DFT results

At the r2SCAN meta-GGA level, ZrNbFe2 [Amm2] shows an atomic volume of 15 Å³/atom.